{"compound": "α-cristobalite SiO2(101) with 4.9 single silanols per nm²", "system": "reaction La-O-H* + Zr(NMe2)4 → La-O-Zr(NMe2)3* + HNMe2 (next cycle's ligand exchange; following O-H* + LaCp3 → O-La(C5H5)2* + CpH and then O-La(C5H5)2* + H2O → O-La(C5H5)(OH)* + CpH and then O-La(C5H5)(OH)* + H2O → O-La(OH)2* + CpH; the grafted La is bonded to two O and two OH of the surface), 1.63 nm² cell", "method": "transition-state theory on rev-vdW-DF2//r2SCAN+rVV10", "remark": "r2SCAN+rVV10 missed its lab check on barriers; a barrierless path may exist; a lower path may exist; other bonds change too; the starting surface has a lower form", "log10 of the rate constant of crossing the barrier in s⁻¹ (from the adsorbed state, 100 °C)": 1.9, "log10 of the rate constant of crossing the barrier in s⁻¹ (from the adsorbed state, 200 °C)": 4.1, "log10 of the rate constant of crossing the barrier in s⁻¹ (from the adsorbed state, 300 °C)": 5.5, "log10 of the rate constant of crossing the barrier in s⁻¹ (from the adsorbed state, 400 °C)": 6.4}
{"compound": "(0001) surface of β-Si3N4 covered with NH2 (6.0 nm⁻²) and NH (6.0 nm⁻²)", "system": "reaction N-H* + PO(OMe)3 → N-PO(OMe)2* + MeOH (first ligand exchange), 1.50 nm² cell", "method": "transition-state theory on HSE06-D3(BJ)//r2SCAN+rVV10", "remark": "r2SCAN+rVV10 missed its lab check on barriers", "log10 of the rate constant of crossing the barrier in s⁻¹ (from the adsorbed state, 100 °C)": -10.5, "log10 of the rate constant of crossing the barrier in s⁻¹ (from the adsorbed state, 200 °C)": -5.8, "log10 of the rate constant of crossing the barrier in s⁻¹ (from the adsorbed state, 300 °C)": -2.7, "log10 of the rate constant of crossing the barrier in s⁻¹ (from the adsorbed state, 400 °C)": -0.5}
{"compound": "2×1-reconstructed Si(001) with all other surface sites terminated by H", "system": "reaction F* + H* → HF(g) (recombinative desorption) at facing atoms of two dimer rows (Ge-F and Ge-H), 2.36 nm² cell", "method": "transition-state theory on RPBE//r2SCAN+rVV10", "remark": "r2SCAN+rVV10 missed its lab check on barriers; a state with two lone dangling bonds may have a lower, spin-polarized form", "log10 of the rate constant of crossing the barrier in s⁻¹ (400 °C)": -0.4, "log10 of the rate constant of crossing the barrier in s⁻¹ (600 °C)": 2.7, "log10 of the rate constant of crossing the barrier in s⁻¹ (800 °C)": 4.7, "log10 of the rate constant of crossing the barrier in s⁻¹ (1000 °C)": 6.1}
{"compound": "otherwise clean InN(10-10) surface", "system": "reaction H* + H* → H2(g) (recombinative desorption) at two top atoms that face each other across a trough (In-H and N-H), 1.61 nm² cell", "method": "transition-state theory on RPBE//r2SCAN+rVV10", "remark": "r2SCAN+rVV10 missed its lab check on barriers", "log10 of the rate constant of crossing the barrier in s⁻¹ (400 °C)": 2.5, "log10 of the rate constant of crossing the barrier in s⁻¹ (550 °C)": 4.4, "log10 of the rate constant of crossing the barrier in s⁻¹ (700 °C)": 5.7}
{"compound": "H-terminated Si(111) (one H per surface Si atom)", "system": "etch step (*Si)2SiI2 → the surface without it + SiI2(g) (SiI2 leaving; once the site has reacted with 1 HI), 1.15 nm² cell", "method": "transition-state theory on rev-vdW-DF2//r2SCAN+rVV10", "remark": "r2SCAN+rVV10 missed its lab check on barriers; the products lie above the transition state; the saddle may be that of another motion", "log10 of the rate constant of crossing the barrier in s⁻¹ (25 °C)": -20.0, "log10 of the rate constant of crossing the barrier in s⁻¹ (250 °C)": -5.4, "log10 of the rate constant of crossing the barrier in s⁻¹ (600 °C)": 2.4}